Calculated properties

Formula	Space group	Case	Functional	Remark	Highest Γ-point phonon frequency [cm^-1]
hcp Cu	No. 194	biaxial ε$_{∥}$ = -0.8%, (0001) plane	SevenNet-0 (machine-learned potential)	without LO-TO splitting	236